| formula | symmetry | system | method | remark | result |
|---|---|---|---|---|---|
| cubic LaAgZn₂ | Fm3̄m | - | r2SCAN+SOC | - | volume 20.7 Å^3/atom |
| LaRhSn3 | I4mm | neutral B interstitial, 25-atom cell, from the pure elements | hybrid DFT (HSE06) | doubtful: it includes the strain energy of another functional's geometry | formation energy E_f 2.26 eV |
| hexagonal Ti₃Cr₂Si₃ | P6₃/mcm | Hf_Ti, 1 in every 12 substituted | DFT (r2SCAN) | - | a-axis lattice constant 7.223 angstrom; c-axis length 4.819 angstrom; avg. dopant–NN distance (15 neighbors) 2.908 angstrom; relative change in volume per atom 1.075 % |
| rhombohedral Ta₂NbWC₃(112̄0) slab | R3m | thickness t = 6.2 Å | DFT-PBEsol | - | work function 4.06 eV |